BaTi(PO4)2 (#164); r2SCAN; electron DOS mass mde: 2.1 m0; NC (300 K): 7.8e+19 per cm³; energy of the next conduction band above the lowest one: 0.22 eV; effective hole mass: 3.6 m0; hole density-of-states effective mass: 16 m0; valence band effective density of states Nv at 300 K: 1.6e+21 per cm³